At the r²SCAN level, N on O's site in amorphous InGaZnO4 (cooled at 3 K/ps) (charge 0, with N bonded to Ga at 1.88 Å, In at 2.08 Å, In at 2.13 Å) (remark: a learned potential made the glass) shows a Bader charge of that N of -1.12 e.